| Formula | Symmetry | Method | Shear modulus [GPa] | Young's modulus [GPa] |
|---|---|---|---|---|
| Sr6Mg2Sb2Te5 | R-3m | r2SCAN+rVV10 | 23 | 57 |